DFT results

When MoRuSi (P-62m) is calculated with PET-OMat-S (machine-learned potential) (remark: without LO-TO splitting), the top zone-centre optical mode is 434 1/cm.